crystal	case	method	remark	C_Q(¹⁷O) [MHz]
amorphous form of InGaZnO<sub>4</sub>	O atom (bonded to 2 Ga and 1 Zn; 2.59 Å from the defect) at interstitial H (charge -1; as H on metal; nearest metals In at 1.9 Å, In at 2.2 Å, Ga at 2.6 Å, Ga at 2.6 Å and Zn at 2.8 Å)	HSE06 on r²SCAN geometries	such values missed their lab check; a learned potential made the glass; usually not the lowest form at this charge	5.21